First-principles data

DFT (PBEsol) gives B at the [1-100](11-21) STGB in hcp Ru (tilt axis [1-100], boundary plane (11-21)) (1 solute atom per 0.84 nm²) (remark: only its sign in r2SCAN was checked against measurements) a Δ(2γ_int) per solute atom in the Rice-Wang model, solute at its most stable site on either fracture surface (negative = embrittling) of -1.65 eV.

r2SCAN meta-GGA gives V_O near the a-Al2O3/a-InGa3Zn2O8 interface (at a depth of 0.8 Å in amorphous InGa3Zn2O8 from interface 2) (remark: one site in one model; shallow levels aren't counted; a lower structure may be missing) a stable charge state across the a-InGa3Zn2O8 band gap of 2 e.

r²SCAN+rVV10 gives Mo(CO)6 adsorbed on methylated a-SiO2 (SiOCH model) with 2.8 Si-CH3 and 1.4 OH per nm² (A = 1.45 nm² per cell) (remark: one patch of a glass that a learned potential made; the slab may have a lower form) a shortest oxygen–hydrogen distance, from the molecule to the surface of 2.30 Å and a Q_Bader(adsorbate) of -0.01 e.

r²SCAN+rVV10 predicts that the reaction H(g) + H* → H2(g) (abstraction by a radical) at a surface C atom at a step's edge on stepped H-terminated 4H-SiC(0001) surface with bilayer-high steps (A = 2.62 nm² per surface cell) (remark: not checked against measurements) has a binding energy before reaction (negative if bound) of -0.09 eV, an E(separated products) − E(separated reactants) of -0.25 eV, an E(adsorbed products) − E(separated reactants), before desorption of -0.30 eV and an E_des of the gaseous product of 0.05 eV.

B2GP-PLYP-D3(BJ)//ωB97X-D3(BJ) gives gaseous WCl3Br2⁻ (triplet, anion of: dibromotrichlorotungsten) (remark: the singlet is spin-contaminated, so the true gap is probably about twice this) an E(singlet) − E(triplet) of 0.40 eV.

r2SCAN meta-GGA gives interstitially incorporated Au in amorphous Ta50N32O18 (largest-void insertion with ionic relaxation, mean of the per-site values) (remark: not checked against measurements; a learned potential made the glass) an E_sol (ref. bulk Au) of 0.91 eV.

r²SCAN+rVV10 gives a single Ru adatom on Ni-substituted Mo(110) (Ni in 1/4 of the top layer) (remark: the added element's arrangement is assumed) an energy change on exchange with a surface atom of -0.224 eV.

optB88-vdW//rev-vdW-DF2 predicts that the IrSi(011) surface reaction cyclo[CH(SiH)CHCHCHCH]* → cyclo[CH(Si)CHCHCHCH]* + H* (silicon termination, unit cell with b < a < c) (remark: not checked against measurements) has a reaction energy relative to isolated adsorbed species, without coadsorbate interactions of 0.16 eV.